DFT results

formula & symmetry & case & method & remark & result \\
\hline
trigonal MoNbS$_3$Se & P3m1 & - & LDA (VWN) & - & near-Fermi-level density of states (DOS, window half-width ≈ 0.2 eV) 0.487 states/eV per atom \\
cubic nickel manganese germanide (Ni$_4$MnGe$_3$) & Im-3m & - & r2SCAN+rVV10 & not the ground state & near-Fermi-level density of states (DOS, window half-width ≈ 0.2 eV) 0.385 states/eV per atom; spin polarisation near the Fermi level 1.55 %; largest on-site spin moment 3.848 μ_B \\
tetragonal YV$_2$Ga$_2$ intermetallic & I4/mmm & at a pressure of 20 GPa & GAM & - & near-Fermi-level density of states (DOS, window half-width ≈ 0.2 eV) 0.722 states/eV per atom \\
NbRuRhAl & P4mm & - & DFT-HSE06 & - & near-Fermi-level density of states (DOS, window half-width ≈ 0.2 eV) 0.451 states/eV per atom; Fermi velocity averaged over the Fermi surface 5.240 10⁵ m/s \\